First-principles data

With r2SCAN meta-GGA, we obtain for the H_{i}–Al_{Hf} complex in monoclinic hafnium oxide (net charge -2 e) (remark: such values missed their lab check) an initial-state O 1s BE shift vs. pristine bulk (one atom, 0.4 Å from defect center) of -0.75 eV, an initial-state O 1s BE shift vs. pristine bulk (one atom, 2.2 Å from defect center) of -0.77 eV, an initial-state O 1s BE shift vs. pristine bulk (one atom, 2.5 Å from defect center) of -0.74 eV, an initial-state chemical shift of the oxygen 1s binding energy, referenced to the perfect host, for the atom with the 3rd highest value among 3 distinct kinds located 2.8 Å from the centre of the defect of -1.14 eV, an oxygen 1s initial-state chemical shift in binding energy, referenced to the perfect lattice, for the atom with the 2nd highest value among 3 distinct kinds lying 2.8 Å from the centre of the defect of -0.60 eV and an initial-state O 1s BE shift vs. pristine bulk (one atom at 2.8 Å from the defect center, highest-valued of 3 distinct environments there) of -0.36 eV.

With r2SCAN meta-GGA, we obtain for the O_{i}–Cl_{O} complex in α-alumina (net charge -1 e) (remark: such values missed their lab check) an initial-state O 1s BE shift vs. pristine bulk (one atom, 4.3 Å from defect center) of -0.89 eV, an initial-state O 1s BE shift vs. pristine bulk (one atom, 6.2 Å from defect center) of -0.85 eV and an initial-state O 1s BE shift vs. pristine bulk (one atom, 6.4 Å from defect center) of -0.80 eV.

Calculations on the Sn_{Si}–F_{O} complex in alpha-quartz silica (net charge +1 e) with r2SCAN meta-GGA (remark: such values missed their lab check) yield an initial-state O 1s BE shift vs. pristine bulk (one atom, 2.0 Å from defect center) of 1.29 eV, an initial-state O 1s core-level binding-energy shift relative to the perfect crystal (single atom 2.1 Å from the defect center, lower value of the 2 inequivalent sites at that distance) of 1.17 eV, an initial-state O 1s core-level shift (CLS, binding-energy scale) from pristine bulk for one atom in the shell 2.1 Å from the defect center, higher in value of the shell's 2 site classes of 1.28 eV, an initial-state Si 2p BE shift vs. pristine bulk (one atom, 2.9 Å from defect center) of 1.00 eV, an initial-state Si 2p core-level binding-energy shift relative to the perfect crystal (single atom 3.3 Å from the defect center, lower value of the 2 inequivalent sites at that distance) of 0.64 eV and an initial-state Si 2p core-level shift (CLS, binding-energy scale) from pristine bulk for one atom in the shell 3.3 Å from the defect center, higher in value of the shell's 2 site classes of 0.77 eV.

With r2SCAN meta-GGA, we obtain for the H_{i}–Mg_{Zr} complex in monoclinic zirconia [P2_1/c] (net charge -1 e) (remark: such values missed their lab check) an initial-state O 1s BE shift vs. pristine bulk (one atom, 3.0 Å from defect center) of -0.41 eV, an initial-state O 1s BE shift vs. pristine bulk (one atom, 3.2 Å from defect center) of -0.10 eV, a ΔEB(O 1s) relative to the perfect crystal (initial state, mean of 2 atoms 3.3 Å from the defect centre) of -0.14 eV and an initial-state O 1s BE shift vs. pristine bulk (one atom, 3.6 Å from defect center) of -0.10 eV.